Computed values

At the r2SCAN on r2SCAN+rVV10 geometries level, a C atom (in CH3O; bonded to 3 H and O) of reacted MeOH (split into CH3O (on Ti) and H (on Ti)) on Ti(0001) (clean surface) (coverage 0.84 per nm²) (remark: other products may be lower) shows a C Bader charge (ground state) of 0.37 e, a Bader charge on core-ionised C, counting the hole's positive charge of -0.64 e and a Bader electrons gained by the adsorbate upon core-hole creation (overestimates the charge transfer) of 0.46. At the r2SCAN on r2SCAN+rVV10 geometries level, a C atom (bonded to H, O and 2 C) of intact adsorbed iPrOH on clean anatase TiO$_{2}$(101) (coverage 0.86 per nm²) shows a C Bader charge (ground state) of 0.41 e, a Bader charge on core-ionised C, counting the hole's positive charge of -0.59 e and a Bader electrons gained by the adsorbate upon core-hole creation (overestimates the charge transfer) of 0.11. According to r2SCAN on r2SCAN+rVV10 geometries, a C atom (in C12H10Co2O6; bonded to 3 C and Co) of reacted dicobalt hexacarbonyl tert-butylacetylene (rearranged) on clean monoclinic ZrO$_{2}$($\bar{1}$11) slab (coverage 0.75 per nm²) (remark: other products may be lower) has a C Bader charge (ground state) of -0.08 e, a Bader charge on core-ionised C, counting the hole's positive charge of -1.15 e and a Bader electrons gained by the adsorbate upon core-hole creation (overestimates the charge transfer) of 0.18. According to r2SCAN on r2SCAN+rVV10 geometries, a C atom (bonded to 3 H and In; one of 3 alike) of intact adsorbed InMe3 on (10$\bar{1}$0)-oriented AlN whose outermost Al atoms each carry one OH and whose outermost N atoms each carry one H (coverage 1.08 per nm²) (remark: the surface is metastable, as it has a lower form) has a C Bader charge (ground state) of -0.39 e, a Bader charge on core-ionised C, counting the hole's positive charge of -1.19 e, a Bader electrons gained by the adsorbate upon core-hole creation (overestimates the charge transfer) of 0.07 and a range of initial-state C 1s core-level shifts among like atoms (max − min) of 0.31 eV. According to r2SCAN on r2SCAN+rVV10 geometries, a C atom (bonded to 2 O and C) of intact adsorbed acetic acid on bare zinc-blende ZnS(110) (coverage 0.82 per nm²) (remark: less sure, as electrons probably drifted into a level that the hole pulls down) has a Bader charge on core-ionised C, counting the hole's positive charge of 0.41 e and a Bader electrons gained by the adsorbate upon core-hole creation (overestimates the charge transfer) of 0.46. According to r²SCAN, Ti on Si's site next to interstitial F in 4H-SiC (P63mc) (4H polytype, charge +1, on the Si site with 4 C at 1.88 to 1.89 Å, atom: C with 1 F at 1.45 Å and 3 Si at 1.87 Å, 1.4 Å from the defect) has a net Bader charge on C in the ground state of -1.49 e and a Bader charge difference Δq of C (defective minus pristine crystal) of 1.24 e. At the r2SCAN on r2SCAN+rVV10 geometries level, a C atom (in C8H13Pt; bonded to 3 C and Pt) of reacted Pt(MeCp)Me3 (split into C8H13Pt (on Ge) and CH3 (on Ge)) on bare Ge(100), with buckled dimers (p(2×2)) (coverage 0.78 per nm²) (remark: other products may be lower) shows a C Bader charge (ground state) of -0.07 e, a Bader charge on core-ionised C, counting the hole's positive charge of -1.20 e and a Bader electrons gained by the adsorbate upon core-hole creation (overestimates the charge transfer) of 0.33. According to r2SCAN on r2SCAN+rVV10 geometries, a C atom (bonded to 3 H and C; one of 6 alike) of intact adsorbed SiH2(NHtBu)2 on amorphous InGaZnO$_{4}$ with a surface OH density of 6.9 nm⁻² (coverage 0.43 per nm²) (remark: one small patch, and a learned potential made the glass; the surface is metastable, as it has a lower form; a bond of the surface opens) has a C Bader charge (ground state) of 0.01 e, a Bader charge on core-ionised C, counting the hole's positive charge of -1.07 e, a Bader electrons gained by the adsorbate upon core-hole creation (overestimates the charge transfer) of 0.09 and a range of initial-state C 1s core-level shifts among like atoms (max − min) of 0.58 eV. At the r2SCAN on r2SCAN+rVV10 geometries level, a C atom (bonded to 2 H, C and S) of intact adsorbed EtSH on clean Si(111) 2×2, adatom/rest-atom reconstructed (coverage 0.65 per nm²) (remark: the real surface's full reconstruction is left out; at best metastable, as a reacted form is lower; less sure, as electrons probably drifted into a level that the hole pulls down) shows a Bader charge on core-ionised C, counting the hole's positive charge of -1.07 e and a Bader electrons gained by the adsorbate upon core-hole creation (overestimates the charge transfer) of 0.31. At the r2SCAN on r2SCAN+rVV10 geometries level, a C atom (bonded to H, N and C, and to Pd of the surface; one of 2 alike) of intact adsorbed pyridine on bare Pd(111) (coverage 0.95 per nm²) shows a C Bader charge (ground state) of 0.45 e, a Bader charge on core-ionised C, counting the hole's positive charge of -0.76 e and a Bader electrons gained by the adsorbate upon core-hole creation (overestimates the charge transfer) of 0.82. At the r²SCAN level, off-center substitutional C on the Ni site in nickel monosilicide (NiSi) (Pnma, No. 62) (MnP type structure, 96-site supercell) shows a Bader charge on C of -2.54 e, a minimum C-Si distance of 1.89 Å, an off-centre shift of carbon relative to its lattice site of 0.91 Å, a CN(C) of 5, an Ω$_{rel}$ of 1.5 Å^3 and a lowest eigenvalue of the elastic dipole tensor of -6.4 eV. At the r2SCAN on r2SCAN+rVV10 geometries level, a C atom (in COS; bonded to O and S, and to O of the surface) of reacted COS (turned into CHO2S (with OH from the slab, on Hf)) on HfO$_{2}$($\bar{1}$11) (monoclinic, hydroxylated, 2.3 terminal OH nm⁻² + 2.3 bridging OH nm⁻²) (coverage 0.76 per nm²) (remark: other products may be lower) shows a C Bader charge (ground state) of 1.28 e. At the r2SCAN on r2SCAN+rVV10 geometries level, a C atom (bonded to 3 H and C; one of 2 alike) of intact adsorbed AlMe2(OiPr) on TiN(111) slab capped by a complete layer of NH in place of the next N plane (coverage 1.08 per nm²) (remark: an idealized termination) shows a C Bader charge (ground state) of 0.02 e. According to r2SCAN on r2SCAN+rVV10 geometries, a C atom (bonded to 3 F and C; C-F 1.32 to 1.37 Å, C-C 1.54 Å) of intact adsorbed hexafluoroacetylacetone (enol) on bare MgO(100) (coverage 0.71 per nm²) (remark: at best metastable, as a reacted form is lower; a bond of the surface opens) has a C Bader charge (ground state) of 1.78 e. According to r2SCAN on r2SCAN+rVV10 geometries, a C atom (in a molecule with no bond to the surface; bonded to H, O and C) of intact adsorbed butanal on α-cristobalite SiO2(101) with 2.4 OSiMe3 and 2.4 OH per nm² (coverage 0.61 per nm²) (remark: one of several forms of this termination; at best metastable, as a reacted form is lower) has a C Bader charge (ground state) of 0.98 e.